First-principles data

## adsorbate-free Cu$_{2}$O(111), ordered monolayer of the amine C4H11N (R-NH2 → RNH2*, R = butyl), surface density 4.84 molecules per nm², 3 in each cell
BEEF-vdW on rev-vdW-DF2 geometries results
remark: not checked against measurements; a non-stoichiometric surface may be more stable; not every molecule is bonded to the surface; includes a rearrangement of the surface
average reaction energy per adsorbate (uncoated surface and gas as reference, negative = favourable): -1.27 eV

## bare Cu(111), ordered monolayer of the phosphonic acid C6H6F9O3P (R-PO(OH)2 → RPO3H* + ½ H2, R = 1H,1H,2H,2H-perfluorohexyl), 3.64 molecules per nm², 2 per cell
rev-vdW-DF2 results
remark: not checked against measurements
average reaction energy per adsorbate (uncoated surface and gas as reference, negative = favourable): -1.66 eV
areal reaction energy ΔE/A (uncoated surface and gas as reference, ΔE < 0 favorable): -6.0 eV/nm²
bare-substrate work function: 5.05 eV

## clean Ag(111), ordered monolayer of the thiol C4H10S (R-SH → RS* + ½ H2, R = butyl), surface density 5.56 molecules per nm², 2 in each cell
BEEF-vdW on rev-vdW-DF2 geometries results
remark: not checked against measurements; without the metal adatoms that real thiolates bind
average reaction energy per adsorbate (uncoated surface and gas as reference, negative = favourable): -0.51 eV

## clean anatase TiO$_{2}$(101) surface, ordered monolayer of the thiol C11H24OS (R-SH → RS* + H*, R = 11-hydroxyundecyl, H* on a surface anion), surface density 5.17 molecules per nm², 2 in each cell
BEEF-vdW on rev-vdW-DF2 geometries results
remark: not checked against measurements; protons moved, so the layer isn't quite the equation's product
average reaction energy per adsorbate (uncoated surface and gas as reference, negative = favourable): -1.00 eV

## clean W(110), ordered monolayer of the phosphonic acid C4H11O3P (R-PO(OH)2 → RPO3H* + ½ H2, R = butyl), surface density 4.72 molecules per nm², 1 in each cell
r2SCAN+rVV10 on rev-vdW-DF2 geometries results
remark: not checked against measurements
average reaction energy per adsorbate (uncoated surface and gas as reference, negative = favourable): -3.33 eV
bare-substrate work function: 5.02 eV

## hydroxylated α-cristobalite SiO$_{2}$(101) with 4.9 OH/nm² as single silanols, ordered monolayer of the aminosilane C10H17NSi (O-H* + R-SiMe2(NMe2) → O-SiMe2R* + HNMe2, R = phenyl), surface density 2.45 molecules per nm², 2 in each cell
r2SCAN+rVV10 on rev-vdW-DF2 geometries results
remark: not checked against measurements
average reaction energy per adsorbate (uncoated surface and gas as reference, negative = favourable): -1.09 eV

## clean Ru(0001), ordered monolayer of the alcohol C8H18O (R-OH → RO* + ½ H2, R = octyl), surface density 4.54 molecules per nm², 2 in each cell
r2SCAN+rVV10 on rev-vdW-DF2 geometries results
remark: not checked against measurements
average reaction energy per adsorbate (uncoated surface and gas as reference, negative = favourable): -1.46 eV
bare-substrate work function: 5.16 eV

## bare monoclinic WO$_{3}$(001) substrate, ordered monolayer of the thiol C2H6S (R-SH → RS* + H*, R = ethyl, H* on a surface anion), surface density 1.84 molecules per nm², 1 in each cell
rev-vdW-DF2 results
remark: not checked against measurements; protons moved, so the layer isn't quite the equation's product
average reaction energy per adsorbate (uncoated surface and gas as reference, negative = favourable): -1.06 eV
areal reaction energy ΔE/A (uncoated surface and gas as reference, ΔE < 0 favorable): -2.0 eV/nm²

## adsorbate-free TiN(100), ordered monolayer of the sulfonic acid C12H26O3S (R-SO3H → RSO3* + ½ H2, R = dodecyl), surface density 4.48 molecules per nm², 2 in each cell
r2SCAN+rVV10 on rev-vdW-DF2 geometries results
remark: not checked against measurements
average reaction energy per adsorbate (uncoated surface and gas as reference, negative = favourable): -3.92 eV
bare-substrate work function: 2.78 eV

## OH/NH-terminated β-Si$_{3}$N$_{4}$(0001) (6.0 and 6.0 nm⁻², respectively), ordered monolayer of the silanetriol C11H26O4Si (O-H* + R-Si(OH)3 → O-Si(OH)2R* + H2O, R = 11-hydroxyundecyl), surface density 2 molecules per nm², 1 in each cell
optB88-vdW on rev-vdW-DF2 geometries results
remark: not checked against measurements; the silanes aren't cross-linked
average reaction energy per adsorbate (uncoated surface and gas as reference, negative = favourable): -2.01 eV

## bare Au(111), ordered monolayer of the thiol C7H8S (R-SH → RS* + ½ H2, R = benzyl), 4.58 molecules per nm², 2 per cell
rev-vdW-DF2 results
remark: not checked against measurements; without the metal adatoms that real thiolates bind; without the herringbone reconstruction
average reaction energy per adsorbate (uncoated surface and gas as reference, negative = favourable): -1.01 eV
areal reaction energy ΔE/A (uncoated surface and gas as reference, ΔE < 0 favorable): -4.6 eV/nm²

## bare α-Al2O3(0001), ordered monolayer of the alcohol C18H38O (R-OH → RO* + H*, R = octadecyl, H* on a surface anion), 3.41 molecules per nm², 2 per cell
optB88-vdW on rev-vdW-DF2 geometries results
remark: not checked against measurements
average reaction energy per adsorbate (uncoated surface and gas as reference, negative = favourable): -3.88 eV

## bare rutile SnO2(110), ordered monolayer of the phosphonic acid C18H39O3P (R-PO(OH)2 → RPO3H* + H*, R = octadecyl, H* on a surface anion), surface density 2.33 molecules per nm², 1 in each cell
BEEF-vdW on rev-vdW-DF2 geometries results
remark: not checked against measurements; sensitive to the slab's thickness; protons moved, so the layer isn't quite the equation's product
average reaction energy per adsorbate (uncoated surface and gas as reference, negative = favourable): -4.23 eV

## bare monoclinic HfO$_{2}$(-111) substrate, ordered monolayer of the phosphonic acid C12H27O3P (R-PO(OH)2 → RPO3H* + H*, R = dodecyl, H* on a surface anion), surface density 4.58 molecules per nm², 2 in each cell
r2SCAN+rVV10 on rev-vdW-DF2 geometries results
remark: not checked against measurements; a proton has passed between the heads, so the equation gives their average form
average reaction energy per adsorbate (uncoated surface and gas as reference, negative = favourable): -3.83 eV

## bare wurtzite ZnO(10-10), ordered monolayer of the thiol C18H38S (R-SH → RS* + H*, R = octadecyl, H* on a surface anion), surface density 3.98 molecules per nm², 2 in each cell
rev-vdW-DF2 results
remark: not checked against measurements
average reaction energy per adsorbate (uncoated surface and gas as reference, negative = favourable): -3.30 eV
areal reaction energy ΔE/A (uncoated surface and gas as reference, ΔE < 0 favorable): -13.1 eV/nm²

## clean Ir(111), ordered monolayer of the phosphonic acid C12H27O3P (R-PO(OH)2 → RPO3H* + ½ H2, R = dodecyl), surface density 3.93 molecules per nm², 1 in each cell
rev-vdW-DF2 results
remark: not checked against measurements; a thicker slab probably binds a little more strongly
average reaction energy per adsorbate (uncoated surface and gas as reference, negative = favourable): -2.25 eV
areal reaction energy ΔE/A (uncoated surface and gas as reference, ΔE < 0 favorable): -8.8 eV/nm²

## clean Mo(110), ordered monolayer of the alkyne C20H38 (R-C≡CH → RCC* + ½ H2, R = octadecyl), surface density 3.58 molecules per nm², 1 in each cell
r2SCAN+rVV10 on rev-vdW-DF2 geometries results
remark: not checked against measurements
average reaction energy per adsorbate (uncoated surface and gas as reference, negative = favourable): -5.19 eV
bare-substrate work function: 4.76 eV

## Si(111), with one H on each top Si atom, ordered monolayer of the alkyne C14H26 (Si-H* + R-C≡CH → Si-CH=CHR*, R = dodecyl), 5.21 molecules per nm², 2 per cell
BEEF-vdW on rev-vdW-DF2 geometries results
remark: not checked against measurements
average reaction energy per adsorbate (uncoated surface and gas as reference, negative = favourable): -1.45 eV

## clean Co(0001), ordered monolayer of the phosphonic acid C11H25O3P (R-PO(OH)2 → RPO3H* + ½ H2, R = undecyl), surface density 3.81 molecules per nm², 1 in each cell
optB88-vdW on rev-vdW-DF2 geometries results
remark: not checked against measurements
average reaction energy per adsorbate (uncoated surface and gas as reference, negative = favourable): -2.96 eV

## bare monoclinic ZrO2(-111), ordered monolayer of the alcohol C12H26O (R-OH → RO* + H*, R = dodecyl, H* on a surface anion), 2.25 molecules per nm², 1 per cell
BEEF-vdW on rev-vdW-DF2 geometries results
remark: not checked against measurements
average reaction energy per adsorbate (uncoated surface and gas as reference, negative = favourable): -1.89 eV